Computed values

Within r²SCAN, In2Ga6Sn (space group P-3m1) is found to have an indium electric field gradient (V_zz) of 0.56 ×10²¹ V/m², an asymmetry parameter η of the In EFG tensor of 0.00, a magnitude of e²qQ/h at the In site of 10.5 MHz, a highest-frequency In NQR line of 1.76 MHz, a gallium electric field gradient (V_zz) of -1.36 ×10²¹ V/m² and an asymmetry parameter η of the Ga EFG tensor of 0.24.
Within r²SCAN, La2Ni8RhAl (space group Cmmm) is found to have a lanthanum electric field gradient (V_zz) of 8.00 ×10²¹ V/m², an asymmetry parameter η of the La EFG tensor of 0.24, a magnitude of e²qQ/h at the La site of 39.8 MHz, a highest-frequency La NQR line of 8.49 MHz, a rhodium electric field gradient (V_zz) of -10.1 ×10²¹ V/m² and an asymmetry parameter η of the Rh EFG tensor of 0.31.
Within r²SCAN, CsSmP4O12 (space group P2_1/c) is found to have a cesium electric field gradient (V_zz) of -6.81 ×10²¹ V/m², an asymmetry parameter η of the Cs EFG tensor of 0.22, a magnitude of e²qQ/h at the Cs site of 0.565 MHz and a highest-frequency Cs NQR line of 0.120 MHz.
calcium metatantalate (CaTa2O6) (space group Pm-3) was studied in r²SCAN, where its tantalum electric field gradient (V_zz) equals -1.49 ×10²¹ V/m², its asymmetry parameter η of the Ta EFG tensor equals 0.00, its magnitude of e²qQ/h at the Ta site equals 114 MHz and its highest-frequency Ta NQR line equals 24.4 MHz.
Within r²SCAN, chromium mononitride (CrN) (space group Cmcm) is found to have a chromium electric field gradient (V_zz) of -2.08 ×10²¹ V/m², an asymmetry parameter η of the Cr EFG tensor of 0.45, a magnitude of e²qQ/h at the Cr site of 7.55 MHz, a highest-frequency Cr NQR line of 3.90 MHz, a nitrogen electric field gradient (V_zz) of 0.67 ×10²¹ V/m² and an asymmetry parameter η of the N EFG tensor of 0.29.
V3Mn8Al (space group P3m1) was studied in r²SCAN, where its aluminum electric field gradient (V_zz) equals -1.07 ×10²¹ V/m², its asymmetry parameter η of the Al EFG tensor equals 0.00, its magnitude of e²qQ/h at the Al site equals 3.78 MHz and its highest-frequency Al NQR line equals 1.13 MHz.
Within r2SCAN+rVV10, BiAsO3 (space group P2_1/c) is found to have a bismuth electric field gradient (V_zz) of -44.6 ×10²¹ V/m², an asymmetry parameter η of the Bi EFG tensor of 0.33, a magnitude of e²qQ/h at the Bi site of 455 MHz, a highest-frequency Bi NQR line of 75.2 MHz, an arsenic electric field gradient (V_zz) of -26.9 ×10²¹ V/m² and an asymmetry parameter η of the As EFG tensor of 0.12.
Within r2SCAN+rVV10, platinum(IV) oxide (PtO2) (space group Cmce) is found to have an oxygen electric field gradient (V_zz) of -8.19 ×10²¹ V/m², an asymmetry parameter η of the O EFG tensor of 0.02, a magnitude of e²qQ/h at the O site of 5.07 MHz and a highest-frequency O NQR line of 1.52 MHz.